Relaxed structures from a DFT study of the reaction AlH(CH3)2* → Al(CH3)2* + H* on Al/Sc-terminated Al3Sc(111) precovered with 3.0 (Cp) per nm²

They can include metastable forms and reference structures, such as a clean host or a free molecule. Learned potentials proposed many of the starting structures, and made any amorphous part.

A slab (Al84C30H30Sc28), relaxed in rev-vdW-DF2 with the first 56 atoms held:
172
Lattice="15.3199 0 0 -7.66 13.2674 0 0 0 25" pbc="T T F"
Sc 0 0 6
Al 7.66 0 6
Al 2.736 0.948 6
Al 10.396 0.948 6
Sc 5.471 1.895 6
Al 13.131 1.895 6
Al 0.547 2.843 6
Al 8.207 2.843 6
Al 3.283 3.791 6
Sc 10.943 3.791 6
Al -1.641 4.738 6
Al 6.019 4.738 6
Sc 1.094 5.686 6
Al 8.754 5.686 6
Al -3.83 6.634 6
Al 3.83 6.634 6
Al -1.094 7.581 6
Sc 6.566 7.581 6
Al 1.641 8.529 6
Al 9.301 8.529 6
Sc -3.283 9.477 6
Al 4.377 9.477 6
Al -0.547 10.424 6
Al 7.113 10.424 6
Al -5.471 11.372 6
Sc 2.189 11.372 6
Al -2.736 12.32 6
Al 4.924 12.32 6
Al 6.019 0.316 8.364
Al 13.678 0.316 8.364
Al 1.094 1.264 8.364
Sc 8.754 1.264 8.364
Al 3.83 2.211 8.364
Al 11.49 2.211 8.364
Sc -1.094 3.159 8.364
Al 6.566 3.159 8.364
Al 1.641 4.107 8.364
Al 9.301 4.107 8.364
Sc 4.377 5.054 8.364
Al 12.037 5.054 8.364
Al -0.547 6.002 8.364
Al 7.113 6.002 8.364
Al 2.189 6.95 8.364
Sc 9.848 6.95 8.364
Al -2.736 7.897 8.364
Al 4.924 7.897 8.364
Sc 0 8.845 8.364
Al 7.66 8.845 8.364
Al -4.924 9.793 8.364
Al 2.736 9.793 8.364
Al -2.189 10.74 8.364
Sc 5.471 10.74 8.364
Al 0.547 11.688 8.364
Al 8.207 11.688 8.364
Sc -4.377 12.636 8.364
Al 3.283 12.636 8.364
Sc 12.013 0.632 10.685
Sc 2.196 2.54 10.701
Al 4.916 3.516 10.749
Sc 7.663 4.425 10.723
Sc -2.174 6.298 10.713
Sc 3.308 8.23 10.72
Sc 8.761 10.103 10.671
Sc -1.117 12.004 10.732
Al 4.321 0.611 10.762
Al -0.558 1.547 10.801
Al 7.146 1.57 10.751
Al 9.855 2.558 10.794
Al 12.567 3.443 10.824
Al 0.011 4.393 10.845
Al 2.72 5.372 10.799
Al 10.407 5.366 10.815
Al 5.484 6.326 10.818
Al 0.57 7.247 10.805
Al 8.192 7.285 10.786
Al -4.354 8.239 10.796
Al -1.645 9.164 10.809
Al 6.05 9.175 10.813
Al 1.123 10.116 10.798
Al 3.825 11.092 10.799
Al 6.588 12.029 10.774
Al 1.632 12.942 10.815
Al -6.045 12.969 10.848
Al -3.854 11.059 10.852
Al 10.333 1.017 13.021
Sc 5.453 1.901 13.045
Al 8.762 5.799 13.029
Al 4.443 9.6 13.021
Al -0.457 10.371 13.03
Al 0.489 2.65 13.095
Al 8.14 2.776 13.134
Al 3.366 3.78 13.109
Al -1.657 4.621 13.07
Al 3.826 6.563 13.053
Al -3.867 6.697 13.063
Al -1.027 7.608 13.056
Al 1.616 8.525 13.107
Al 9.352 8.526 13.059
Al 7.149 10.583 13.091
Al -2.815 12.432 13.133
Al 5.091 12.362 13.086
Al 7.621 0.066 13.153
Al 13.183 1.837 13.194
Al 5.981 4.698 13.169
Al -5.547 11.459 13.155
Al 2.701 0.952 13.287
Sc 10.882 3.843 13.63
Sc 1.077 5.618 13.589
Sc 6.537 7.617 13.564
Sc -3.224 9.532 13.607
Sc 2.219 11.424 13.589
Sc -7.641 13.25 14.372
H 10.728 0.476 15.715
H 1.859 3.238 15.673
H -0.74 3.95 15.691
C 1.473 4.256 15.685
C 9.48 4.253 15.718
H 8.417 4.486 15.701
C 0.102 4.636 15.704
C 5.233 7.477 15.74
C 5.818 8.767 15.691
H 5.28 9.707 15.71
C -2.228 10.59 15.697
H -1.524 11.42 15.68
C 3.529 11.57 15.744
C 2.704 12.721 15.704
C 10.552 5.184 15.768
C 2.251 5.433 15.839
H 10.455 6.265 15.77
H 4.168 7.275 15.796
C 7.229 8.617 15.765
H -0.91 8.781 15.784
C -1.909 9.207 15.766
H 7.948 9.43 15.821
C -3.639 10.718 15.809
H 4.613 11.591 15.768
C 1.349 12.296 15.818
H 9.44 2.042 15.935
C 10.028 2.951 15.854
C 11.759 4.457 15.92
H 3.332 5.444 15.945
C 0.038 6.045 15.856
C 1.368 6.538 15.939
C 6.282 6.523 15.856
C 7.511 7.231 15.877
C -3.118 8.483 15.909
C -4.19 9.416 15.935
C 2.691 10.429 15.865
C 1.348 10.882 15.919
H -4.173 11.662 15.858
H 0.482 12.947 15.916
C 11.437 3.074 15.971
H 6.155 5.451 15.991
H -0.872 6.627 15.977
H 8.492 6.797 16.037
H 3.023 9.403 15.993
H 12.146 2.267 16.133
H -2.576 4.892 16.064
H -3.194 7.411 16.061
H 1.649 7.574 16.12
H -5.237 9.173 16.099
H 0.478 10.258 16.092
C 1.173 0.378 16.541
H -6.123 11.436 16.534
C 7.088 12.155 16.546
C -6.82 12.267 16.519
C 14.204 0.196 16.586
H 2.179 0.794 16.553
C -0.038 1.117 16.583
H 6.534 11.224 16.598
H 13.147 0.44 16.657
H -0.123 2.196 16.655
